cubic cerium monoarsenide [Fm-3m, #225]
functional: r²SCAN+rVV10
states at the Fermi level per eV per atom of its element (Ce 5d): 0.086
states at the Fermi level per eV per atom of its element (Ce 4f): 1.72
states at the Fermi level per eV per atom of its element (As 4s): 0.00
states at the Fermi level per eV per atom of its element (As 4p): 0.020

tetragonal MoPd7 [I4/mmm, #139]
functional: DFT (r2SCAN)
nearest neighbours (Mo–Pd): 2.71 Å
nearest neighbours (Pd–Pd): 2.71 Å

VNi12Si3 [P4/mmm]
functional: DFT (r2SCAN)
electrons per atom (filled shells, V 3d): 3.9
band centre from the Fermi level (filled shells, V 3d): -3.15 eV
electrons per atom (filled shells, Ni 3d): 8.9
band centre from the Fermi level (filled shells, Ni 3d): -2.42 eV
electrons per atom (filled shells, Si 3p): 3.0
band centre from the Fermi level (filled shells, Si 3p): -5.28 eV

orthorhombic Pd3BiSb2 [Cmcm, #63]
functional: DFT (r2SCAN)
volume: 21.3 Å³ per atom

trigonal NiIrAsO6 [P-31c, #163]
functional: r²SCAN+U
shear modulus: 83.0 GPa
Young's modulus: 213 GPa
Poisson ratio: 0.28
density: 7.59 g/cm³
hydrostatic bulk modulus: 153 GPa
universal anisotropy index: 0.40

InGa [C2/m]
functional: DFT (r2SCAN)
electrons per atom (filled shells, In 5s): 1.2
band centre from the Fermi level (filled shells, In 5s): -4.84 eV
electrons per atom (filled shells, In 5p): 1.7
band centre from the Fermi level (filled shells, In 5p): -3.47 eV
electrons per atom (filled shells, Ga 4s): 1.2
band centre from the Fermi level (filled shells, Ga 4s): -5.67 eV

triclinic K2C5O9N8 [P-1, #2]
functional: DFT (r2SCAN)
electrons per atom (filled shells, K 3p): 6.0
band centre from the valence band top (filled shells, K 3p): -11.70 eV
electrons per atom (filled shells, C 2p): 2.2
band centre from the valence band top (filled shells, C 2p): -5.69 eV
electrons per atom (filled shells, O 2p): 4.3
band centre from the valence band top (filled shells, O 2p): -3.62 eV

hexagonal EuAlSn [P63/mmc, #194]
functional: DFT (r2SCAN)
states at Fermi level with spin-orbit coupling: 0.33 per eV per atom

BaAgGaF6 [P312]
functional: DFT (r2SCAN)
electrons per atom (filled shells, Ag 4d): 10
band centre from the valence band top (filled shells, Ag 4d): -0.64 eV
electrons per atom (filled shells, Ba 5p): 5.9
band centre from the valence band top (filled shells, Ba 5p): -10.96 eV
electrons per atom (filled shells, Ga 4s): 0.4
band centre from the valence band top (filled shells, Ga 4s): -6.89 eV

rhombohedral AgSc(SeO4)2 [R-3, #148]
functional: hybrid DFT (HSE06)
calculated least direct gap: 4.84 eV
calculated band gap with spin-orbit coupling: 4.56 eV

rocksalt lanthanum monoselenide [Fm-3m, #225]
functional: r²SCAN+rVV10
states at the Fermi level: 0.62 per eV per atom

tetragonal Mg2Pd5Ag [I4/mmm, #139]
functional: DFT (r2SCAN)
states at the Fermi level per eV per atom of its element (Pd 4d): 0.78
states at the Fermi level per eV per atom of its element (Ag 4d): 0.055

Ta2Nb4Mo [P-1]
functional: DFT (r2SCAN)
colour CIELAB (L*): 79
colour CIELAB (a*): 1
colour CIELAB (b*): 1
colour CIELAB (C*): 1

orthorhombic Zr6RuRh5 [Cmmm, #65]
functional: DFT (r2SCAN)
volume: 17.6 Å³ per atom

tetragonal ZrCo2Ga5 [I4/mmm, #139]
functional: DFT (r2SCAN)
states at the Fermi level: 0.38 per eV per atom

orthorhombic ScMg2Ir [Cmcm, #63], 193Ir Mössbauer spectrum
functional: DFT (r2SCAN)
isomer shift against Ir metal (Ir): 1.96 mm/s

rhombohedral Cs2GaVF6 [R-3m, #166]
functional: hybrid DFT (HSE06)
sizes of the largest moments within atomic spheres (V): 1.56 μB

rhombohedral dititanium trisulfide [R-3, #148]
functional: DFT (r2SCAN)
permittivity at 633 nm (ε1): 4.0
permittivity at 633 nm (ε2): 6.2

tetragonal VPt2Ag [P4/mmm, #123]
functional: DFT (r2SCAN)
states at the Fermi level per eV per atom of its element (V 3d): 1.46
states at the Fermi level per eV per atom of its element (Pt 5d): 0.41
states at the Fermi level per eV per atom of its element (Ag 4d): 0.079

orthorhombic PdPtZn6 [Fmmm, #69]
functional: DFT (r2SCAN)
energy of formation: -0.33 eV per atom

tetragonal Hf2ZrNi4Bi2Sb2 [I-42m, #121]
functional: r²SCAN with spin–orbit coupling
valence split off energy: 0.068 eV
valence spin splitting: 32 meV
valence spin splitting coefficient α: 0.34 eV Å
conduction spin splitting: 0.00 meV

tetragonal RhGa4Al [I4/mcm, #140]
functional: DFT (r2SCAN)
electrons per atom (filled shells, Rh 4d): 8.4
band centre from the Fermi level (filled shells, Rh 4d): -3.27 eV
electrons per atom (filled shells, Ga 4s): 1.1
band centre from the Fermi level (filled shells, Ga 4s): -6.19 eV
electrons per atom (filled shells, Ga 4p): 2.0
band centre from the Fermi level (filled shells, Ga 4p): -3.81 eV

Pb3(SeO3)2Cl2 [C2/c]
functional: DFT (r2SCAN)
mean Bader charge (Pb): 1.47 e
mean Bader charge (Se): 2.03 e
mean Bader charge (Cl): -0.72 e
mean Bader charge (O): -1.17 e

ReO3F [P2/c]
functional: hybrid DFT (HSE06)
calculated band gap: 4.53 eV